Calculated properties

intermetallic Sc$_{6}$Ni$_{2}$Ga (space group Immm); DFT (r2SCAN); width of hyperbolic range 0.00 eV; mean interband ε2 from 800 to 2500 nm 39
intermetallic Zn$_{6}$InGa$_{6}$ (space group Immm); DFT (r2SCAN); nearest neighbours (Ga–Ga) 2.63 Å; nearest neighbours (Zn–Zn) 2.63 Å; nearest neighbours (Zn–Ga) 2.71 Å; nearest neighbours (In–Ga) 3.06 Å
Ti2MnCoPt2Al2 (space group P-4m2); DFT (r2SCAN); bulk modulus 195 GPa
intermetallic LaPdAgIn (space group R3m); DFT (r2SCAN); field gradient Vzz (La) -4.04 ×10²¹ V/m²; field gradient's asymmetry (La) 0.00; quadrupole coupling size (La) 20.1 MHz; highest NQR line (La) 4.31 MHz; field gradient Vzz (Pd) 14.2 ×10²¹ V/m²; field gradient's asymmetry (Pd) 0.00
SrAu$_{2}$Ge$_{2}$ (strontium gold germanide) (space group P4/nmm); DFT (r2SCAN); states at the Fermi level 0.35 per eV per atom
Mg$_{3}$WO$_{6}$ (magnesium tungsten oxide) (space group P2$_{1}$/c); DFT (r2SCAN); bulk over shear modulus 1.74; longitudinal sound speed 6.91 km/s; transverse sound speed 3.94 km/s; mean sound speed 4.38 km/s; Debye temperature 601 K; minimum lattice thermal conductivity 1.8 W/(m K)
intermetallic Mg$_{3}$CuAu$_{2}$ (space group Cmmm); DFT (r2SCAN); width of hyperbolic range 0.00 eV; mean interband ε2 from 800 to 2500 nm 30
TiNbF$_{6}$ (titanium niobium fluoride) (space group I4/mmm); hybrid DFT (HSE06); computed band gap 2.1 eV
Ag7Au (space group Fm-3m); DFT (r2SCAN); shear modulus 29.3 GPa; Young's modulus 80.6 GPa; Poisson ratio 0.38; density 11.4 g/cm³; hydrostatic bulk modulus 109 GPa; universal anisotropy index 1.5
C$_{4}$H$_{14}$N$_{2}$O$_{10}$Te$_{2}$V$_{2}$ (space group P$\bar{1}$); r2SCAN+U+rVV10; mean Bader basin volume (N) 13.0 Å³; mean Bader basin volume (H) 4.5 Å³; mean Bader basin volume (V) 7.5 Å³; mean Bader basin volume (C) 7.8 Å³; mean Bader basin volume (O) 16.0 Å³; mean Bader basin volume (Te) 17.0 Å³
intermetallic In$_{5}$GaBi (space group P4/mmm); DFT (r2SCAN); unscreened plasma energy of free electrons 7.52 eV; least unscreened plasma energy over polarisations 6.73 eV; lowest plasmon 11.36 eV; plasmonic quality −ε1/ε2 at 633 nm 1.6; sunlight absorbed by an opaque piece 16 %; daylight through a 10 nm film 16 %
Ni$_{15}$Cu$_{4}$Ge (nickel copper germanide) (space group P4/mmm); DFT (r2SCAN); field gradient Vzz (Ge) -0.45 ×10²¹ V/m²; field gradient's asymmetry (Ge) 0.00; quadrupole coupling size (Ge) 2.14 MHz; highest NQR line (Ge) 0.357 MHz
BaAgIn3 (space group I4mm); DFT (r2SCAN); mean Bader basin volume (Ba) 29.0 Å³; mean Bader basin volume (Ag) 26.5 Å³; mean Bader basin volume (In) 28.6 Å³
CaH$_{4}$As$_{2}$O$_{8}$ (space group P$\bar{1}$); DFT (r2SCAN); electron density of states mass 0.51 m_e; effective density of conduction states at 300 K 9.1e+18 per cm³; distance to the next conduction band 1.64 eV; hole mass 12 m_e; hole density of states mass 13 m_e; effective density of valence states at 300 K 1.2e+21 per cm³
PaNpO6 (space group I4/mmm); DFT (r2SCAN); distance to the next valence band 0.29 eV
SrRuF6 (space group P-1); DFT (r2SCAN); gap slope with pressure -12.9 meV/GPa; computed gap slope with log volume 0.66 eV; computed least direct gap slope with log volume 0.34 eV; log moment slope with log volume 0.00; hydrostatic bulk modulus 51.0 GPa
Na$_{2}$Fe$_{3}$F$_{8}$ (sodium iron fluoride) (space group C2/m); r2SCAN+U; electron mass (at 4° from the normal to the bc plane) 0.60 m_e; electron mass (across that direction) 0.55 m_e
CsKSiSe$_{2}$S (space group C2/m); r2SCAN+rVV10 shifted to the HSE06 gap; onset of direct absorption at 1 per μm 3.82 eV; computed onset above band gap 0.39 eV; onset of direct absorption at 10 per μm 4.33 eV; direct absorption at 589 nm 0.00 per μm; efficiency of an ideal solar cell 0.5 μm thick by direct absorption 0.3 %
Rh$_{4}$Cu$_{3}$Sb (rhodium copper antimonide) (space group I4/mmm); DFT (r2SCAN); unscreened plasma energy of free electrons 4.34 eV; least unscreened plasma energy over polarisations 4.24 eV; lowest plasmon 17.86 eV; plasmonic quality −ε1/ε2 at 633 nm 0.06; sunlight absorbed by an opaque piece 39 %; daylight through a 10 nm film 22 %
K$_{8}$PaO$_{6}$ (potassium protactinium oxide) (space group R$\bar{3}$); r2SCAN+rVV10; states at the Fermi level 0.11 per eV per atom
Cr$_{4}$Mn$_{2}$Ga$_{3}$C$_{3}$ (chromium manganese gallium carbide) (space group C2/c); DFT (r2SCAN); largest spin moment within a sphere 2.71 μB; best other order less best altermagnet -59 meV per magnetic atom
NbVO$_{5}$ (niobium vanadium oxide) (space group P2$_{1}$/c); hybrid DFT (HSE06); computed band gap 3.4 eV
Ba$_{7}$Bi$_{2}$AsO$_{2}$ (space group I4/mmm); r2SCAN+rVV10; resistivity times mean free path along worst axis 126 ×10⁻¹⁶ Ω m²
intermetallic NbPt$_{4}$ (space group Imma); DFT (r2SCAN); states at the Fermi level 0.38 per eV per atom